Simulation summary

compound	symmetry	method	result	experimental value
wurtzite magnesium selenide	-	r2SCAN	formation energy per atom -1.48 eV atom⁻¹	MgSe (phase not stated): formation enthalpy = -65.2 kcal/mol, or -1.41 eV/atom (298 K)
ReMoO6	P4/mnc	LDA	polycrystalline shear wave velocity 4.511 km s⁻¹; θ_D from the mean sound velocity 622.8 K	-
O6PbRu2Zr	P4/mmm	BLYP	total magnetic moment per atom 0.12 Bohr magnetons per atom	-
Hg2S3SeZn2	P3m1	LDA	mean atomic volume 22.6 Å³/atom	-